{"compound": "Ru2Sb3Te", "space_group": "Pm", "method": "DFT (r2SCAN)", "ρλ figure of merit along the worst transport axis [×10⁻¹⁶ Ω m²]": 339}
{"compound": "Y4AlGe3", "space_group": "Pmm2, #25", "method": "DFT (r2SCAN)", "ρλ figure of merit along the worst transport axis [×10⁻¹⁶ Ω m²]": 70.3}